First-principles data

Rb3Hg4Bi2 (C2/m), (310) surface; r2SCAN+rVV10; γ_surf: 0.36 J/m^2
Zr2MnFe3 (P63/mmc), (10-12) surface; r2SCAN; γ_surf: 2.35 J/m^2
YIn3N4 (Cm), (31-3) surface; r2SCAN; γ_surf: 1.38 J/m^2
Sr2FeH6 (Fm-3m), (111) surface, spin-unpolarized; r2SCAN; γ_surf: 0.57 J/m^2
Pd7Zn (Fm-3m), (110) surface; r2SCAN; γ_surf: 1.74 J/m^2
Mg2RhCu3 (R-3m), (0001) surface; r2SCAN; γ_surf: 1.42 J/m^2
sodium hexafluorochromate(III) (Na3CrF6) (P21/c), (001) surface; r2SCAN+U; γ_surf: 0.57 J/m^2
PbMn2O6 (P-31m), (10-11) surface; r2SCAN+U; γ_surf: 1.16 J/m^2
Fe2TcAl (Fm-3m), (110) surface; r2SCAN; γ_surf: 2.17 J/m^2
ZnSc3N2 (P63/mmc), (10-10) surface; r2SCAN; γ_surf: 1.21 J/m^2
CF-type monocalcium aluminate, (101) surface; r2SCAN+rVV10; γ_surf: 1.96 J/m^2
HoNiAl (P-62m), (21-31) surface, no spin; r2SCAN; γ_surf: 1.57 J/m^2